Simulation summary

Task: estimate the one-shot HSE06 on r²SCAN+rVV10 orbitals and geometries result for a free-standing HfO2 slab (parent phase: monoclinic P21/c, orientation: (110), cation layers: 16) (without adsorbed species) (remark: not checked against measurements; the k-mesh can miss a band edge).
Answer: electron affinity from the bulk CBM, averaged over both surfaces 1.19 eV

Task: estimate the one-shot HSE06 on r²SCAN+rVV10 orbitals and geometries result for a substrate-free Hf0.5Zr0.5O2 film with a thickness of 2 cation layers, cut parallel to the (010) plane of the polar Pca21 crystal (polarization along the c axis, alternating Hf/Zr layers, coverage of 2 H2O per 27 Å² on each surface) (remark: not checked against measurements; sensitive to the arrangement of H; the k-mesh can miss a band edge).
Answer: electron affinity from the bulk CBM, averaged over both surfaces 1.97 eV

Task: estimate the one-shot HSE06 on r²SCAN+rVV10 orbitals and geometries result for a free-standing (101) film of 8 cation layers cut from polar orthorhombic (Pca21) ZrO2 (polar axis c, with 1 H2O taken up on each face per 37 Å² cell) (remark: not checked against measurements; it may have no barrier to the lower form; sensitive to the arrangement of H; only metastable; the k-mesh can miss a band edge).
Answer: electron affinity χ of the positively poled surface, referenced to the bulk conduction band minimum 1.21 eV and electron affinity χ of the negatively poled surface, referenced to the bulk conduction band minimum 3.23 eV